Formula & Space group & Case & Functional & Result \\
\hline
CRhV$_{2}$ & No. 194 & - & DFT-HSE06 & electronic density of states near the Fermi level (within about 0.2 eV) 0.537 states/eV per atom \\
CdHg2Zn3Se6 & Pmm2 & neutral Hg vacancy (site 2 of 2), 24-atom cell, from the pure elements & r2SCAN+SOC & formation energy 2.5 eV \\